DFT-r2SCAN predicts that Lu₃Ru₃GeAs₂ (space group P3m1, trigonal) has a density of 9.17 g/cm³, an energy above competing phases of 515 meV/atom, a cohesive energy of 5.12 eV/atom and a states at Fermi level of 0.58 per eV per atom.
DFT-r2SCAN predicts that LiSrB₃S₆ (space group Cc, monoclinic) has a theoretical band gap of 3.23 eV.
DD-r2SCANH with spin-orbit coupling predicts that YZn3P3 (space group P63/mmc) has an excess of the least direct gap over the band gap by DD-r2SCANH of 1.12 eV.
DFT-HSE06 gives RbHIBr (space group R3m, rhombohedral) a theoretical band gap of 5.13 eV.
DFT-r2SCAN predicts that Nb₅B₈Cl₂ (space group R-3m, rhombohedral) has a density of 6.05 g/cm³, an energy above competing phases of 50 meV/atom, a cohesive energy of 6.49 eV/atom and a states at Fermi level of 0.32 per eV per atom.
PBE, from the optical spectrum predicts that Lu₃Mg₃RhPd₂ (space group P-62m, hexagonal) (wavelength: 633, thickness: 10) has a plasma energy of the free electrons of 3.33 eV.
DFT-r2SCAN gives dicalcium stannate (space group Pbam, orthorhombic) a density-of-states mass of the electrons of 0.39 mₑ, an electron mass in the lightest direction of 0.33 mₑ, an electron mass in the heaviest direction of 0.46 mₑ, an electrons' distance to the next band at their edge of 1.55 eV, a density-of-states mass of the holes of 7.22 mₑ and a hole mass in the lightest direction of 2.16 mₑ.
r2SCAN+rVV10 predicts that RbHgCl (space group P4/nmm, tetragonal) has a plasmonic quality −ε1/ε2 at 633 nm of 0.00 and a reflectance at 633 nm of 19 %.
r2SCAN+rVV10 predicts that RaRu₂Sb₂ (space group I4/mmm, tetragonal) has a net moment of 0.00 μB/atom.
DFT-r2SCAN predicts that LiMgTcSi (space group P4/nmm, tetragonal) has an energy of formation of -0.18 eV/atom.
DFT-PBE gives YCd₂ (space group I4/mmm, tetragonal) a largest atomic moment of 0.14 μB, a magnetisation of 0.00 T, a size of the spin polarisation at Fermi level of 0.0 % and a lead of parallel spins over the best other order of -1 meV per magnetic atom.
DFT-HSE06 predicts that Ba₂LuBiO₆ (space group Fm-3m, cubic) has a theoretical least direct gap of 3.65 eV, a density of 8.11 g/cm³ and an energy above competing phases of -86 meV/atom.
DFT-r2SCAN gives CaAcBC₂ (space group P2₁/m, monoclinic) a net moment of 0.00 μB/atom.
the Bethe-Salpeter equation (on r2SCAN's bands) gives GaPO4 (space group C2221) a binding energy of the lowest singlet exciton by the Bethe-Salpeter equation of 1.075 eV, a height of the first bright exciton above the lowest singlet of 706 meV, a total oscillator strength of the first bright exciton of 0.96 per nm³ and a height of the lowest singlet exciton above the lowest triplet of 257.1 meV.
DFT-r2SCAN predicts that WOsPt (space group Ama2) has a density of 21.15 g/cm³, a cohesive energy of 7.39 eV/atom and a states at Fermi level of 0.393 per eV per atom.
DFT-HSE06 gives SrZnSbF (space group P4/nmm, tetragonal) an energy of formation of -1.91 eV/atom.
DFT-r2SCAN gives Li₂Ni₄AlSi (space group P4/mmm, tetragonal) a phonon-limited resistivity at 300 K along the best direction in r2SCAN of 5.49 μΩ cm, a ratio of the highest to the lowest resistivity by direction in r2SCAN of 1.63, a phonon-limited resistivity at 77 K by Ziman's formula in r2SCAN of 0.94 μΩ cm, a rise of the phonon-limited resistivity with temperature at 300 K in r2SCAN of 0.388 % per K, a Drude lifetime of the electrons at 300 K in r2SCAN of 18.9 fs and a plasma energy in r2SCAN of 5.91 eV.
a calculation of effective masses (r2SCAN on HSE06+D3's structure, without spin-orbit coupling) predicts that GaSeCl (space group Pca21) has a mean hole mass of 1.77 mₑ, a density-of-states mass of the electrons of 0.42 mₑ, an electron mass in the lightest direction of 0.35 mₑ, an electron mass in the heaviest direction of 0.50 mₑ, an electrons' distance to the next band at their edge of 0.45 eV and a density-of-states mass of the holes of 4.07 mₑ.
DFT-r2SCAN predicts that lithium bisulfide (space group Ama2, orthorhombic) has an energy of formation of -0.87 eV/atom. Measurements on LiHS (phase not stated) find a formation enthalpy of -60.1 kcal/mol (298 K).
DFT-r2SCAN predicts that ScThN₂ (space group R-3m, rhombohedral) has a volume of 14.4 Å³/atom.
vdW-DF3-opt2 gives Sn₂SeS (space group Pmn2₁, orthorhombic) a theoretical least direct gap of 0.81 eV.
rev-vdW-DF2 gives Li3Pd2Pt (space group P-6m2) a density of 8.62 g/cm³ and a states at Fermi level of 0.31 per eV per atom.
DFT-r2SCAN predicts that LuAuO₂ (space group R-3m, rhombohedral) has a static permittivity of 11.3.
DFT-r2SCAN predicts that Si₅N₇ (space group P-1, triclinic) has an energy of formation of -1.21 eV/atom.
DFT-r2SCAN predicts that CdGa₂SiN₄ (space group I-42m, tetragonal) has a mean electron mass of 0.24 m_e.
r2SCAN+rVV10 gives RbNaSc₂O₄ (space group P2/m, monoclinic) (remark: without LO-TO splitting) a top optical phonon of 576 cm-1.
r2SCAN+rVV10 predicts that Cd₂ZnTeO₆ (space group I4₁/acd, tetragonal) has a volume of 12.5 Å³/atom.
r2SCAN, static, by perturbation theory gives Sr₃TeO₄Br₂ (space group Amm2, orthorhombic) a static d for like polarisations in the best direction of 1.85 pm/V and a powder's static d of 1.50 pm/V.
DFT-r2SCAN gives Na₂PtH₂ (space group I4/mmm, tetragonal) a density of 5.69 g/cm³, an energy above competing phases of 2 meV/atom, a cohesive energy of 2.88 eV/atom and a states at Fermi level of 0.05 per eV per atom.
at 0 K, r2SCAN+rVV10 gives LiBaAgS₂ (space group P3m1, trigonal) a largest clamped Pockels coefficient r of 4.49 pm/V, a largest clamped n³r of 55.3 pm/V and a clamped n³r over the permittivity along the field in the best direction of 4.72 pm/V.
r2SCAN+rVV10 gives BiSiF6 (space group R32) a volume of 11.8 Å³/atom.
DFT-r2SCAN gives Zn₄Al₄Mo₃O₁₆ (space group P6₃mc, hexagonal) a volume of 10.3 Å³/atom.